Compound; Space group; Case; Functional; D(E) averaged from about 0.2 eV below to about 0.2 eV above E_F [states/eV per atom]
Sc4SnSe3; Cmmm, orthorhombic; on the lattice of Sc4GeSe3; optB88-vdW; 0.465
1T'-tantalum(IV) telluride; C2/m, monoclinic; at 3 GPa; LDA; 0.372